{"formula": "aluminum nitride (AlN)", "sg": "Pa-3", "xc": "HSE06@PBE", "calculated Eg [eV]": 3.7, "measured": "AlN (wurtzite, P63mc): band gap 6.02 eV (298 K)"}
{"formula": "ZrSi2N4", "sg": "Pm", "case": "-2% uniaxial strain along [100]", "xc": "DFT-PBE", "largest Si–ligand distance in the first coordination shell [Å]": 1.853, "mean strain normal to the load axis [%]": 0.437}
{"formula": "CdGe4O10Zn", "sg": "Amm2", "case": "-2.4% biaxial strain in the (001) plane", "xc": "PET-OMAD-S+D3(BJ) (machine-learned potential)", "remark": "doubtful: it relaxed to a cell whose proportions differ from the given one's by over 8%", "strain energy [meV atom⁻¹]": 8.290, "average in-plane normal stress (+ tensile, − compressive) [GPa]": -5.085}
{"formula": "vacancy-ordered double perovskite Rb2PtBr6", "sg": "Fm-3m", "xc": "HSE06@PBE", "calculated Eg [eV]": 2.3}